First-principles data

Formula & Symmetry & System & Theory & Valence band maximum below the vacuum level [eV] & experiment \\
\hline
Al2SeTe2 & Imm2, orthorhombic & (130) slab, top layer Al, then Te, from the bulk band edges & HSE06 & 6.83 & - \\
Ba2ClF7Ni2 & P21/m, monoclinic & (010) slab, top layer half a layer of F, then Ba2Ni2ClF, from the bulk band edges & r2SCAN+U & 7.47 & - \\
Ca2SiO4 & P21/c & (001) surface, ending in O over 2 Ca, from the bulk band edges & r²SCAN & 6.16 & - \\
Al7BN8 & Cm, monoclinic & (001) slab, top layer N, then Al2N, from the bulk band edges & r²SCAN & 5.81 & - \\
CuAu-ordered copper indium sulfide & P-4m2, tetragonal & (112) slab, top layer S, then CuIn, from the bulk band edges & r²SCAN & 5.16 & CuInS2 (I-42d): ionisation energy = 5.05 eV \\
Ca2INaO6 & P21/c, monoclinic & (001) slab, top layer Ca, then O, from the bulk band edges & r²SCAN & 4.82 & - \\
Ba6TeSe2S3 & C2/m & (100) surface, ending in Ba2TeS over BaSeS, from the bulk band edges & r2SCAN+rVV10 & 4.64 & - \\
half-Heusler YPdBi & F-43m & (100) surface, ending in YBi over Pd, from the bulk band edges & r²SCAN & 3.32 & - \\
ordered Mg0.125Zn0.875O & P3m1, trigonal & (11-20) slab, top layer half a layer of Zn4O4, then MgZn3O4, from the bulk band edges & HSE06 & 7.09 & - \\
Mg2(BO3)F & Pnma & (110) surface, ending in half a plane of O over B, from the bulk band edges & HSE06 & 7.29 & - \\
GeS3Sr & C2/m, monoclinic & (11-1) slab, top layer S, then S and GeS, from the bulk band edges & HSE06 & 6.49 & - \\
La11Y5O24 & C2 & (110) surface, ending in LaO2 over Y2O2, LaO2 and LaO3, from the bulk band edges & HSE06 & 5.50 & - \\